First-principles data

lanthanum yttrium gallium oxide LaYGa<sub>2</sub>O<sub>6</sub> in R32 / LDA / harmonic mean of the directional hole effective masses: 1.552 m_e / maximum zone-centre vibrational frequency of the computational cell: 725.9 1/cm
indium copper hafnium selenide In<sub>2</sub>Cu<sub>2</sub>Hf<sub>3</sub>Se<sub>8</sub> in P-1 / HSE06 / calculated max. energy gap near E<sub>F</sub>: 0.928 eV / calculated E<sub>gap</sub> (HOMO-LUMO): 0.928 eV